When the reaction Ta((CH3)3CN)(HN(CH3)2)(NH2)* → Ta((CH3)3CN)(NH2)* + HN(CH3)2* on N-terminated ε-TaN(10-11) is calculated with rev-vdW-DF2 (remark: the saddle is mainly another motion than the bond's breaking), the Ta-N bond length in the transition state (breaking bond) is 4.25 Å, the rigid-slab imaginary frequency at the first-order saddle point, given as a positive number is 74 cm⁻¹, the Bader charge on the adsorbate in the transition state (net) is 0.38 e and the ZPE correction to the forward barrier is -0.07 eV.